{"formula": "C7H8N2O2", "sg": "Cc", "xc": "r2SCAN+rVV10", "electron DOS effective mass [m0]": 11, "CB effective density of states at 300 K [cm^-3]": 8.5e+20, "energy of the next conduction band above the lowest one [eV]": 0.00, "effective mass of a hole (m*h) [m0]": 2.9, "hole density-of-states effective mass [m0]": 9.4, "valence band effective density of states Nv at 300 K [cm^-3]": 7.2e+20}
{"formula": "Fr3CoO3", "sg": "P21/m", "xc": "r2SCAN+U+rVV10", "electron DOS effective mass [m0]": 2.9, "CB effective density of states at 300 K [cm^-3]": 1.2e+20, "gap to the next-higher conduction band in the same spin channel [eV]": 0.00, "effective mass of a hole (m*h) [m0]": 17, "hole density-of-states effective mass [m0]": 11, "valence band effective density of states Nv at 300 K [cm^-3]": 8.9e+20}
{"formula": "ZnBe3O4", "sg": "I-42m", "xc": "DFT (r2SCAN)", "electron DOS effective mass [m0]": 0.45, "CB effective density of states at 300 K [cm^-3]": 7.6e+18, "energy of the next conduction band above the lowest one [eV]": 1.85, "effective mass of a hole (m*h) [m0]": 1.7, "hole density-of-states effective mass [m0]": 4.1, "valence band effective density of states Nv at 300 K [cm^-3]": 2.1e+20}
{"formula": "Na2Tl3AgCl6", "sg": "C2/m", "xc": "r2SCAN+rVV10", "electron DOS effective mass [m0]": 1.2, "CB effective density of states at 300 K [cm^-3]": 3.4e+19, "energy of the next conduction band above the lowest one [eV]": 0.84, "effective mass of a hole (m*h) [m0]": 1.4, "hole density-of-states effective mass [m0]": 3.2, "valence band effective density of states Nv at 300 K [cm^-3]": 1.4e+20}
{"formula": "C22H14Cl2F4N6O2Zn", "sg": "C2", "xc": "r2SCAN+rVV10", "electron DOS effective mass [m0]": 8.3, "CB effective density of states at 300 K [cm^-3]": 6e+20, "energy of the next conduction band above the lowest one [eV]": 0.06, "effective mass of a hole (m*h) [m0]": 11, "hole density-of-states effective mass [m0]": 11, "valence band effective density of states Nv at 300 K [cm^-3]": 9.4e+20}
{"formula": "PbGaSbO6", "sg": "P-31c", "xc": "DFT (r2SCAN)", "electron DOS effective mass [m0]": 0.14, "CB effective density of states at 300 K [cm^-3]": 1.3e+18, "energy of the next conduction band above the lowest one [eV]": 2.61, "effective mass of a hole (m*h) [m0]": 5.7, "hole density-of-states effective mass [m0]": 19, "valence band effective density of states Nv at 300 K [cm^-3]": 2.1e+21}
{"formula": "Np2PuS6", "sg": "Immm", "xc": "DFT (r2SCAN)", "electron DOS effective mass [m0]": 7.0, "CB effective density of states at 300 K [cm^-3]": 4.6e+20, "gap to the next-higher conduction band in the same spin channel [eV]": 0.04, "separation between Ec↑ and Ec↓ [eV]": 1.26, "effective mass of a hole (m*h) [m0]": 1.3, "hole density-of-states effective mass [m0]": 1.2}
{"formula": "KMgNpTe3", "sg": "P21/m", "xc": "r2SCAN+rVV10", "electron DOS effective mass [m0]": 1.2, "CB effective density of states at 300 K [cm^-3]": 3.2e+19, "gap to the next-higher conduction band in the same spin channel [eV]": 0.07, "effective mass of a hole (m*h) [m0]": 3.6, "hole density-of-states effective mass [m0]": 3.0, "valence band effective density of states Nv at 300 K [cm^-3]": 1.3e+20}
{"formula": "K2Co3(SO4)3(OH)2·2H2O", "sg": "Cmc21", "xc": "r2SCAN+U", "electron DOS effective mass [m0]": 17, "CB effective density of states at 300 K [cm^-3]": 1.8e+21, "gap to the next-higher conduction band in the same spin channel [eV]": 0.00, "separation between Ec↑ and Ec↓ [eV]": 0.09, "effective mass of a hole (m*h) [m0]": 24, "hole density-of-states effective mass [m0]": 11}
{"formula": "Cs2PbF4", "sg": "I4/mmm", "xc": "DFT (r2SCAN)", "electron DOS effective mass [m0]": 0.94, "CB effective density of states at 300 K [cm^-3]": 2.3e+19, "energy of the next conduction band above the lowest one [eV]": 0.11, "effective mass of a hole (m*h) [m0]": 0.63, "hole density-of-states effective mass [m0]": 1.7, "valence band effective density of states Nv at 300 K [cm^-3]": 5.7e+19}
{"formula": "BaTiSiO5", "sg": "C2/c", "xc": "DFT (r2SCAN)", "electron DOS effective mass [m0]": 6.3, "CB effective density of states at 300 K [cm^-3]": 4e+20, "energy of the next conduction band above the lowest one [eV]": 0.12, "effective mass of a hole (m*h) [m0]": 2.1, "hole density-of-states effective mass [m0]": 5.2, "valence band effective density of states Nv at 300 K [cm^-3]": 3e+20}
{"formula": "Ba4MnTaO8", "sg": "Cmmm", "xc": "r2SCAN+U", "electron DOS effective mass [m0]": 2.2, "CB effective density of states at 300 K [cm^-3]": 8.4e+19, "gap to the next-higher conduction band in the same spin channel [eV]": 1.39, "effective mass of a hole (m*h) [m0]": 0.76, "hole density-of-states effective mass [m0]": 2.1, "valence band effective density of states Nv at 300 K [cm^-3]": 7.8e+19}
{"formula": "CsBiIn2Br6", "sg": "R3", "xc": "r2SCAN+rVV10", "electron DOS effective mass [m0]": 3.6, "CB effective density of states at 300 K [cm^-3]": 1.7e+20, "energy of the next conduction band above the lowest one [eV]": 0.04, "effective mass of a hole (m*h) [m0]": 0.76, "hole density-of-states effective mass [m0]": 0.75, "valence band effective density of states Nv at 300 K [cm^-3]": 1.6e+19}
{"formula": "BaAg2CuV2O8", "sg": "P-1", "xc": "DFT (r2SCAN)", "electron DOS effective mass [m0]": 15, "CB effective density of states at 300 K [cm^-3]": 1.4e+21, "gap to the next-higher conduction band in the same spin channel [eV]": 0.18, "effective mass of a hole (m*h) [m0]": 17, "hole density-of-states effective mass [m0]": 12, "valence band effective density of states Nv at 300 K [cm^-3]": 1.1e+21}
{"formula": "Tl3Hg2ZnF9", "sg": "P-3m1", "xc": "DFT (r2SCAN)", "electron DOS effective mass [m0]": 1.3, "CB effective density of states at 300 K [cm^-3]": 3.9e+19, "energy of the next conduction band above the lowest one [eV]": 1.18, "effective mass of a hole (m*h) [m0]": 1.0, "hole density-of-states effective mass [m0]": 6.9, "valence band effective density of states Nv at 300 K [cm^-3]": 4.5e+20}
{"formula": "La2SiCl2", "sg": "R-3m", "xc": "r2SCAN+rVV10", "electron DOS effective mass [m0]": 1.5, "CB effective density of states at 300 K [cm^-3]": 4.6e+19, "energy of the next conduction band above the lowest one [eV]": 1.66, "effective mass of a hole (m*h) [m0]": 1.9, "hole density-of-states effective mass [m0]": 4.5, "valence band effective density of states Nv at 300 K [cm^-3]": 2.4e+20}